Q: What does r²SCAN+rVV10 with HSE06 band edges give for the orthorhombic Ba$_3$P$_4$ (010)/rhombohedral NaErS$_2$ (0001) heterointerface (remark: 4f levels left out)?
A: The valence band offset E$_v$(film) − E$_v$(substrate) is 1.48 eV and the conduction band offset E$_c$(film) − E$_c$(substrate) is -0.584 eV.

Q: What does r²SCAN+rVV10 with HSE06 band edges give for Ta(110) on CaZrO3(001) (orthorhombic perovskite structure)?
A: The φ$_{Bn}$ is 1.45 eV.

Q: What does r²SCAN+rVV10 give for hexagonal InGaO$_3$ (11-20) with a cubic Pd (110) overlayer, lattice match 2 (remark: this method failed a lab check: work of separation)?
A: The separation work is 1.73 J/m^2.

Q: What does r²SCAN+rVV10 give for cubic PbS (111) with an orthorhombic SrTa$_2$O$_6$ (101) overlayer?
A: The separation work is 0.905 J/m^2, the shortest distance across the interface is 2.52 Å and the interface dipole barrier is -1.03 eV.